Simulation summary

Formula, Space group, Case, Functional, Remark, Result
Sc₅Pt₄Sn(110) slab, "P4/mmm, no. 123", film thickness 9.2 Å, r²SCAN+rVV10+SOC, -, mean density of states in a window of roughly ±0.2 eV centred on EF 0.443 states/eV per atom
Au₃AgIn₅(100) slab, "I4̄m2, no. 119", film thickness 4.6 Å, r²SCAN, -, mean density of states in a window of roughly ±0.2 eV centred on EF 0.336 states/eV per atom
MnPt₂Ni₉(0001) slab, "P3̄m1, no. 164", film thickness 18.6 Å, GGA-PBEsol, -, mean density of states in a window of roughly ±0.2 eV centred on EF 1.356 states/eV per atom; maximum local spin moment 3.382 Bohr magnetons
Nb₂W(001) slab, "I4/mmm, no. 139", film thickness 9.7 Å, r²SCAN+SOC, -, mean density of states in a window of roughly ±0.2 eV centred on EF 1.198 states/eV per atom
W₂Al, "P3̄m1, no. 164", -, HSE, -, mean density of states in a window of roughly ±0.2 eV centred on EF 0.396 states/eV per atom; average electron speed at the Fermi level 7.014 10⁵ m/s
β-LiSn(001) slab, -, film thickness 10.7 Å, r²SCAN+SOC, doubtful, mean density of states in a window of roughly ±0.2 eV centred on EF 0.423 states/eV per atom
Mg₂Ir₂Si(100) slab, "P4/mbm, no. 127", film thickness 9.1 Å, TM, doubtful, mean density of states in a window of roughly ±0.2 eV centred on EF 0.495 states/eV per atom
Y₂HfN₃(001) slab, "I4/mmm, no. 139", film thickness 14.1 Å, GGA-PBEsol, -, mean density of states in a window of roughly ±0.2 eV centred on EF 0.273 states/eV per atom